Simulation summary

formula; system; theory; remark; result
bilayer of GaSe-type Ga2SeTe (Te-Ga-Ga-Se from the bottom) on ZrSe2 in AbC CbbC stacking; stacking notation starts at the bottom, capitals mark anions, common in-plane lattice imposed on the layers; r²SCAN+rVV10; "not checked against measurements; rough, as the gap is nearly or fully closed"; "energy relative to AbC AccA stacking 80.14 meV per unit cell; vertical distance between the nearest atomic planes of adjacent layers 3.941 Å; dipole potential step (upper vacuum relative to lower vacuum) -149.0 mV"
bilayer of GaSe-type Ga2SeTe (Se-Ga-Ga-Te from the bottom) on SnSe2 in AbC CbbC stacking; stacking notation starts at the bottom, capitals mark anions, common in-plane lattice imposed on the layers; rev-vdW-DF2; "not checked against measurements; rough, as the gap is nearly or fully closed; sensitive to the choice of valence shells"; "energy relative to AbC AccA stacking 82.13 meV per unit cell; vertical distance between the nearest atomic planes of adjacent layers 3.816 Å"
bilayer of GaSe-type GaInS2 (S-In-Ga-S from the bottom) on HfSe2 in AbC CbbC stacking; stacking notation starts at the bottom, capitals mark anions, common in-plane lattice imposed on the layers; rev-vdW-DF2; "not checked against measurements; sensitive to the choice of valence shells"; "energy relative to AbC AccA stacking 74.60 meV per unit cell; vertical distance between the nearest atomic planes of adjacent layers 3.612 Å"
antiparallel bilayer of GaSe-type AlSe on HfSe2 with its upper layer shifted 5/12 of the cell's long diagonal from AbC CbbC stacking; A/B/C positions listed from the lowest plane, anions capitalized, commensurate cell from straining to a common lattice, AbC AccA is at 1/3; r²SCAN+rVV10; not checked against measurements; "energy relative to AbC AccA stacking 9.15 meV per unit cell; vertical distance between the nearest atomic planes of adjacent layers 3.306 Å; dipole potential step (upper vacuum relative to lower vacuum) 74.5 mV"